Relaxed structures from a DFT study of F on O's site next to interstitial F in ZrO2 (P21/c); on the O site with 3 Zr at a mean 2.09 Å

They can include metastable forms, forms that only their symmetry keeps from distorting, and reference structures, such as a clean host or a free molecule. Many lattices were held, and may come from another functional. Learned potentials proposed many of the starting structures, and made any amorphous part.

A supercell with the defect (2 F, 95 O and 48 Zr atoms, charge +1, net moment 1 μB), relaxed in HSE06:
145
Lattice="-4.2917 -10.4497 -5.2508 4.2917 -10.4497 5.2508 -11.1685 5.2249 5.2802" pbc="T T T"
Zr -3.386 -10.215 -3.718
O -4.958 -9.099 -2.723
O -4.501 -11.79 -2.49
O -4.486 -6.554 -2.501
O -2.614 -14.772 -1.83
O -7.796 -9.563 -1.812
O -2.613 -9.541 -1.838
O -2.607 -4.319 -1.827
Zr -6.057 -10.681 -1.517
Zr -6.044 -5.381 -1.536
Zr -3.815 -13.285 -1.093
Zr -9.084 -8.119 -1.119
Zr -3.804 -8.04 -1.1
O -7.072 -7.328 -1.108
O -2.102 -17.384 -0.783
O -7.26 -12.166 -0.779
O -2.111 -12.156 -0.776
O -12.392 -6.949 -0.762
O -2.094 -6.939 -0.786
O -0.228 -19.617 -0.103
O -5.388 -14.397 -0.112
O -0.217 -14.392 -0.115
O -10.557 -9.205 -0.095
O -5.384 -9.184 -0.083
O -0.215 -9.178 -0.132
O -10.534 -3.968 -0.101
O -0.223 -3.956 -0.112
O -5.34 -3.929 -0.112
O -4.929 -11.714 0.135
O -4.889 -6.532 0.121
O -10.057 -6.511 0.153
F -7.28 -5.733 0.222
O -3.054 -13.947 0.789
O -8.205 -8.704 0.765
O -3.039 -8.748 0.792
O -13.351 -3.502 0.82
O -8.254 -3.456 0.847
O -3.038 -3.515 0.818
Zr -1.344 -18.048 1.116
Zr -6.492 -12.836 1.121
Zr -1.336 -12.842 1.111
Zr -6.441 -7.704 1.061
Zr -1.336 -7.619 1.106
Zr -11.65 -2.376 1.125
Zr -6.496 -2.393 1.124
Zr -1.332 -2.392 1.118
Zr -11.662 -7.611 1.152
Zr 0.915 -15.454 1.532
Zr -4.246 -15.438 1.522
Zr -4.221 -10.242 1.543
Zr 0.914 -10.233 1.541
Zr -9.439 -4.977 1.526
Zr -4.255 -5.005 1.53
Zr 0.906 -5.007 1.533
Zr -4.243 0.218 1.525
Zr -9.397 -10.219 1.556
O -2.512 -16.513 1.811
O -2.531 -11.353 1.857
O -7.685 -11.325 1.851
O -12.854 -6.119 1.865
O -2.557 -6.139 1.853
O -7.689 -0.893 1.856
O -2.538 -0.892 1.855
F -7.971 -6.517 2.204
O -5.817 -14.329 2.521
O -0.664 -14.34 2.526
O -10.957 -9.099 2.535
O -5.8 -9.092 2.502
O -0.653 -9.11 2.507
O -10.942 -3.894 2.502
O -5.849 -3.905 2.521
O -0.66 -3.887 2.517
O -5.834 1.33 2.521
O -5.484 -6.552 2.731
O -5.35 -17.03 2.771
O -10.502 -11.775 2.781
O -5.36 -11.785 2.77
O -0.204 -11.798 2.768
O -10.543 -6.555 2.791
O -0.212 -6.566 2.755
O -10.509 -1.356 2.778
O -5.362 -1.356 2.767
O -3.474 -14.744 3.393
O -3.484 -9.552 3.437
O -8.611 -9.508 3.425
O 1.677 -9.539 3.431
O -8.6 -4.353 3.385
O -3.506 -4.339 3.431
O -8.635 0.89 3.446
O -8.627 -14.774 3.454
Zr -6.924 -15.895 3.747
Zr -1.763 -10.672 3.746
Zr -1.777 -5.443 3.732
Zr -6.946 -0.252 3.749
Zr -12.073 -10.661 3.764
Zr -6.929 -10.664 3.75
Zr -12.091 -5.451 3.768
Zr -12.064 -0.221 3.764
Zr -6.903 -5.43 3.857
Zr -9.837 -13.273 4.188
Zr -4.676 -13.269 4.167
Zr 0.501 -13.274 4.169
Zr -4.683 -8.059 4.168
Zr 0.481 -8.051 4.159
Zr -9.818 -8.038 4.198
Zr -9.819 -2.854 4.172
Zr -4.671 -2.829 4.171
Zr -9.823 2.39 4.189
O -2.963 -12.169 4.481
O -8.124 -12.148 4.485
O 2.189 -12.149 4.499
O -2.99 -6.93 4.475
O -8.12 -1.739 4.488
O -8.152 -6.868 4.615
O -6.243 -9.168 5.143
O -1.091 -9.172 5.14
O -6.237 -3.961 5.174
O -10.938 -11.712 5.405
O -5.796 -11.711 5.394
O -0.637 -11.708 5.394
O -10.949 -6.493 5.424
O -5.773 -6.491 5.416
O -0.651 -6.487 5.38
O -10.929 -1.278 5.407
O -5.792 -1.278 5.405
O -10.934 3.96 5.416
O -9.053 -8.748 6.075
O -3.915 -8.734 6.052
O 1.233 -8.719 6.067
O -9.038 -3.547 6.05
O -3.912 -3.5 6.069
O -9.064 1.715 6.081
Zr -7.359 -7.612 6.417
Zr -2.209 -7.612 6.352
Zr -7.355 -2.385 6.397
Zr -5.108 -10.227 6.799
Zr -5.094 -4.996 6.827
O -8.546 -11.346 7.12
O -3.39 -6.119 7.112
O -8.552 -0.904 7.121
O -8.563 -6.14 7.178
O -6.665 -9.115 7.792
O -6.667 -3.871 7.798
O -6.212 -6.563 8.044
Zr -7.782 -5.441 9.03
